DFT results

According to r2SCAN+rVV10, a parallel bilayer of MoSi2N4 with its upper layer shifted 1/6 of the cell's long diagonal from AbBcBbA AbBcBbA stacking (at +2% biaxial strain, sites lettered from the bottom, anions in capitals, AbBcBbA BcCaCcB is at 1/3) (remark: not checked against measurements) has an energy relative to AbBcBbA BcCaCcB stacking of 43.00 meV per unit cell, an interlayer spacing d (between the facing atomic planes) of 3.272 angstrom and a ΔV (top vacuum − bottom vacuum) of 30.5 mV.